| Compound | Symmetry | Case | Functional | Result | experimental value |
|---|---|---|---|---|---|
| delta′-LiAl3(111) | - | - | RPBE | ΔE_O (RPBE) -1.55 eV | - |
| RbTaO3 | R3m, No. 160 | - | HSE06 | computed E_g^dir 4.51 eV; computed E_g^SOC 3.78 eV | - |
| SrSi(BO3)2 | Ibam, No. 72 | - | r2SCAN, with faces that a learned potential relaxed and DFT didn't | nanoparticle formation energy ΔE_f at a size of 5 nm, using slab models relaxed only with a machine-learned interatomic potential -2.838 eV/atom | - |
| Pd5PbBi(001) | I4/mmm, No. 139 | - | RPBE | ΔE_O (RPBE) 1.85 eV; energy of adsorption of OH (GGA-RPBE) 0.69 eV; RPBE-calculated ΔE_ads(O) − ΔE_ads(OH) 1.16 eV | - |
| Pb2Sc5Zr2N6 | P63/mmc, No. 194 | compare: mixture | PBEsol | GGA-PBEsol atomic volume 14.00 Å³/atom; PBEsol formation energy -1.649 eV/atom | - |
| La2HfRuO6(011) | P21/c, No. 14 | - | r²SCAN | γ_surf 1.48 J/m2 | - |
| ZrReN3 | Cmcm | (131) surface | r²SCAN | γ_surf 1.42 J/m2 | - |
| NaZr4Cu2Si4P2Se2Cl | I4/mmm, No. 139 | - | r2SCAN+rVV10 | V/N 17.7 Å³/atom | - |
| COS(41-50) | R3m, No. 160 | - | r2SCAN+rVV10 | γ_surf 0.10 J/m2 | - |
| MgPt2Sn3(110) | I-42d, No. 122 | - | PBEsol | γ_surf 0.94 J/m2 | - |
| Ba2Ac2GeSe2S | Pmma, No. 51 | - | r²SCAN | E_form -1.98 eV/atom | - |
| Cu2GaAlTe4 | I-4 | - | r²SCAN | modulus of rigidity 28 GPa; Young's modulus 71 GPa | - |
| LiWAsO6 | P42nm, No. 102 | - | r²SCAN | self-trapped hole (STH) binding energy 0.38 eV; hole polaron level above the VBM 1.59 eV | - |
| NaBiS2 | C2/c, No. 15 | - | HSE06 with spin-orbit coupling | difference between the direct and fundamental band gaps (HSE06+SOC) 0.00 eV; decrease in the HSE06 bandgap on including SOC 0.87 eV | - |
| BaIr4Al4 | I4/mmm, No. 139 | - | r2SCAN+rVV10 | magnetization M 0.00 μB per atom | - |
| Sc3Hf2TiC4 | P-3m1, No. 164 | - | r²SCAN | modulus of rigidity 82 GPa; Young's modulus 201 GPa | - |
| Na3Sr24Ca46P47 | P31m | - | LAK | computed E_g 1.91 eV | - |
| Pb8RhTi15O39F | Cm | - | r2SCANh | computed E_g^SOC 3.13 eV; crystal density 6.18 g/cm^3; energy relative to the most stable decomposition products 55 meV per atom | - |
| ZnTi5Nb6O26(001) | P2/m, No. 10 | - | r²SCAN | E_ads of NH3 (this calculation's functional) -0.94 eV | - |
| LaGdUO6 | C2/m, No. 12 | - | HSE06 | computed E_g^dir 3.22 eV | - |
| TiCoRu2Al2 | P3m1, No. 156 | - | r²SCAN | transport spin polarization (negative if minority spins dominate) 7 %; lowest plasma frequency ω_p along any direction 2.21 eV; largest principal plasma frequency 3.22 eV; ρλ product 19.4 10⁻¹⁶ Ω m²; ρλ along the best axis 16.0 10⁻¹⁶ Ω m²; product of bulk resistivity and mean free path along the least favourable axis 33.2 10⁻¹⁶ Ω m² | - |
| TbFeSi(001) | P4/nmm, No. 129 | no spin | PBEsol | γ_surf 0.75 J/m2 | - |
| TlAg8Cu8Al15S32 | P-4, No. 81 | - | r2SCANh | E_form -0.91 eV/atom | - |
| Tl4WO5 | P4/n, No. 85 | - | r²SCAN | crystal density 9.84 g/cm^3; cohesive energy of the solid 4.49 eV/atom | - |
| orthorhombic Y2W3O12 | Pbcn, No. 60 | neutral W-site vacancy, W-rich | r²SCAN | E_f 13.35 eV | - |
| Ca2BeWO6 | Fm-3m, No. 225 | - | r²SCAN | computed E_g^dir 2.97 eV | - |
| Zr3PdBi7 | Pnma, No. 62 | - | r²SCAN | magnetization M 0.00 μB per atom | - |
| Bi4Ti3O12 | Cc | - | r²SCAN | E_form -2.29 eV/atom | - |
| Ag2Al6AsP3S4 | Pm, No. 6 | - | r²SCAN | magnetization M 0.00 μB per atom | - |
| MnCu3 | Pm-3m, No. 221 | - | r²SCAN | modulus of rigidity 53 GPa; Young's modulus 142 GPa | - |
| bridgmanite (MgSiO3) | Pnma, No. 62 | - | HSE06 | computed E_g^dir 8.04 eV | MgSiO3 (enstatite, Pbca): band gap 8.8 eV (300 K, normal-incidence specular reflectance) |
| Ca24Mg7PtO32 | C2/m, No. 12 | - | PBE0 | E_form -2.81 eV/atom | - |